[HSE06 on r²SCAN geometries] non-crystalline In-Zn oxide of metal composition In:Zn = 1:2, O atom (neighbours Zn at 1.94 Å (which has 5 O), Zn at 1.97 Å (4 O), Zn at 1.97 Å (5 O), Zn at 2.02 Å (4 O); 2.39 Å from the defect) at interstitial H (charge -1; as H on metal; nearest metals Zn at 1.7 Å, Zn at 1.7 Å, Zn at 2.6 Å, Zn at 2.7 Å and Zn at 2.9 Å) (remark: such values missed their lab check; a learned potential made the glass; usually not the lowest form at this charge; includes a lasting rearrangement of the glass): ¹⁷O quadrupolar coupling constant C_Q = 2.16 MHz, electric field gradient asymmetry parameter = 0.48
[harmonic transition-state theory on rev-vdW-DF2] the reaction CCHCHCHCHC* → CCHCHCHCC* + H* on Ir(111) precovered with 3.9 N per nm², 1.03 nm² cell (remark: this method missed its lab check on clean surfaces' barriers; the layer rearranges into a higher form than its reference, and a lower one may exist): log10 of the forward rate coefficient in s⁻¹ at 200 °C = -1.7, log10 of the forward rate coefficient in s⁻¹ at 300 °C = 1.1, log10 of the forward rate coefficient in s⁻¹ at 400 °C = 3.0
[ωB97M-V/SMD//B3LYP-D4] transition state 1 of the Si(GeH3)(OH)2-GeH3 + HF2⁻ reaction in water (Si–Ge scission, cluster model of SiGe), 4 further explicit waters, etchant at 1 mol/L, associative path; at this point: Si-F forms: WBI(Si–Ge_leaving) = 0.88, partial charge on the central Si from IAO population analysis = 1.21 e, IAO atomic charge on the departing Ge atom = 0.14 e, Si-F Wiberg bond order (forming bond) = 0.23
[r²SCAN-D4//ωB97X-D3(BJ)] the gas-phase protolysis SiH3N(CH3)2 + H2O2 → SiH2(N(CH3)2)(OOH) + H2: reaction enthalpy ΔHr (298 K) = -104.0 kJ mol⁻¹